Simulation summary

| Crystal | Space group | Case | Method | Remark | Result |
|---|---|---|---|---|---|
| Mo 6-atom cluster supported on TiN(111) with a complete F layer occupying the next layer of N sites | - | minimum-energy configuration found, non-reacted with the surface | RPBE | the same calculation in r2SCAN+rVV10 missed its lab check; rests on an intact structure that is metastable against reacting with the surface; an idealized termination | Eb/n relative to isolated adatoms (positive = attractive) 2.99 eV; ΔE for detaching one adatom to infinite separation on the surface 4.29 eV; formation energy per metal atom (reference: bulk metal) 2.65 eV; E_bind per atom, free-atom reference (positive = stable) 3.00 eV; binding energy relative to separate adsorbed clusters of 3 and 3 atoms (positive if bound) 5.89 eV |
| cleavage of the SbH2–Br bond in gas-phase SbH2Br | - | - | r2SCAN-D4//ωB97X-D3(BJ) | not checked against measurements | BDE at 0 K 2.71 eV |
| c-Ge (Fd-3m) containing 1.4×10²¹ Sn atoms per cm³ on lattice sites (3.12 at.%) | - | regularly spaced neutral dopants, constrained to the pristine r2SCAN cell, no SO coupling, CBM assigned to the L point | HSE06 on r2SCAN geometries | not checked against measurements; the band edge that is followed isn't the host's outermost in this method | theoretical forbidden energy gap of the dopant-free host 0.733 eV |
| gas-phase reaction Ge(NMe2)(OH)3 → Ge(OH)3 + NMe2 | - | - | a collision-limit estimate on PBE0-D3(BJ) | not checked against measurements | upper-bound log10 k(p→∞) at 200 °C, with k in s⁻¹ -13.2; upper-bound log10 k(p→∞) at 300 °C, with k in s⁻¹ -7.5; upper-bound log10 k(p→∞) at 400 °C, with k in s⁻¹ -3.5 |
| wurtzite ZnO alloyed with Be at 8.33% of the cation sites | - | (0001) epitaxial film, -2% biaxial strain, alloy modeled by one Zn44Be4O48 SQS | GGA-PBEsol | not checked against measurements | thickness coupling coefficient kt² 3.9 % |
| amorphous indium gallium zinc oxide with an atomic ratio of In:Ga:Zn = 3:1:2 | - | Ga atom (neighbours O at 1.78, 1.86 and 1.88 Å; nearest metal Zn at 2.68 Å; 1.92 Å from the defect) with the most spin in its sphere at an O vacancy (charge +1; the missing O was bonded to 1 In, 1 Ga and 2 Zn; nearest metals Ga at 1.9 Å, Zn at 2.0 Å, Zn at 2.4 Å, In at 2.6 Å and In at 3.4 Å) | HSE06 on r2SCAN geometries | a learned potential made the glass; this form is never the stable one in HSE06 | s-projected atomic spin population (PAW sphere) 0.051 electrons; p-orbital spin population in the atom's PAW sphere 0.079 electrons; d spin density integrated over the atom's PAW sphere 0.022 electrons |
| hydrogenated a-SiCN containing 21 atom % H (Si46N32C26H28 supercell) | - | one N2 molecule | r2SCAN on r2SCAN+rVV10 geometries | not checked against measurements; the glass is a bond-switching model; for the intact gas, which may also react with the glass; may be too low, as a cell with no path isn't counted; in some cells the gas only turns or shifts at the saddle, or the gas is partly an ion, which semilocal DFT favours, or the top is approximate, as no saddle converged | overall permeation barrier along the optimal minimum-energy path (MEP) through the glass, referenced to the isolated gas species (4-cell median) 2.29 eV |
| YZnSn2 | P4/nmm, tetragonal | structure optimized with r2SCAN | GGA-PBEsol | - | ρ₀λ product along a (constant mean free path approximation) 12.9 ×10⁻¹⁶ Ω m²; ρλ along the c axis at constant λ 22.8 ×10⁻¹⁶ Ω m²; ρ×λ figure of merit (constant mean free path, from the isotropic average of the conductivity tensor) 15.1 ×10⁻¹⁶ Ω m² |